YMoN3(100) surface [C2/c, no. 15] by r2SCAN+rVV10 -> specific surface energy 1.86 J m-2
Cu2HgSiTe2Se2(001) surface [Fmm2, no. 42] by r2SCAN+rVV10 -> specific surface energy 0.45 J m-2
MnIr2(101) surface [Cm, no. 8] by r2SCAN -> specific surface energy 2.38 J m-2
Mg2PtO4(210) surface [P4_322, no. 95] by r2SCAN+rVV10 -> specific surface energy 2.01 J m-2
Cu2CdSiSe2S2(110) surface [Pmn2_1, no. 31] by r2SCAN -> specific surface energy 0.27 J m-2
CsSrSiO3(OH) [P2_1, no. 4], (101) face by r2SCAN -> specific surface energy 0.54 J m-2
CdS [P63mc], (11-21) surface by r2SCAN -> specific surface energy 0.53 J m-2
LaTaO4(010) surface [Cmc2_1, no. 36] by r2SCAN -> specific surface energy 0.80 J m-2
BaZr2O5(100) surface [Pnma, no. 62] by r2SCAN -> specific surface energy 0.85 J m-2
K3SbS4 [I-43m], (110) surface by r2SCAN+rVV10 -> specific surface energy 0.35 J m-2
Li2Tl2GeTe4(011) surface [Ibam, no. 72] by r2SCAN -> specific surface energy 0.18 J m-2
Rb2MoO4 [C2/m], (100) surface by r2SCAN -> specific surface energy 0.22 J m-2
ordered Ga0.5Al0.5N(130) surface [Pmc2_1, no. 26] by r2SCAN -> specific surface energy 2.19 J m-2
Ag2CdGeTe3S [Cm], (001) surface by r2SCAN+rVV10 (remark: may be polar) -> specific surface energy 0.63 J m-2
Mg2SeS [P-4m2], (112) surface by r2SCAN -> specific surface energy 0.59 J m-2
MoCo3 [P-6m2], (0001) surface by r2SCAN -> specific surface energy 2.25 J m-2
Sr2N [R-3m], (0001) surface by r2SCAN+rVV10 -> specific surface energy 0.46 J m-2
LiSr4B3N6(100) surface [Im-3m, no. 229] by r2SCAN+rVV10 -> specific surface energy 1.25 J m-2
Li4MgPd6Ag4Si16(111) surface [F-43m, no. 216] by r2SCAN -> specific surface energy 0.98 J m-2
SrLu2O4(131) surface [Cmcm, no. 63] by r2SCAN -> specific surface energy 1.19 J m-2
KTa3S6(0001) surface [P-62m, no. 189] by r2SCAN -> specific surface energy 0.26 J m-2
MnRhGe4(102) surface [I4/mcm, no. 140] by r2SCAN -> specific surface energy 0.79 J m-2
pyrochlore Y2Mn2O7(331) surface by r2SCAN (remark: may be polar) -> specific surface energy 1.53 J m-2
ordered CuGa0.5Al0.5Se2(102) surface [I-4, no. 82] by r2SCAN -> specific surface energy 0.51 J m-2